Calculated properties

formula	symmetry	system	functional	calculated band gap [eV]
rhombohedral SnGeSeTe	R3m	-	HSE06	0.65
TiGe	Imm2	on the lattice of SnGe	PBEsol+DMFT	0.00
monoclinic LuYO$_{3}$	P2$_{1}$/m	with the lattice vectors of LaYO$_{3}$	PBEsol	3.01
Zr4CuGaC2	P-6m2	on the lattice of Ti4CuGaC2	HSE12	0.00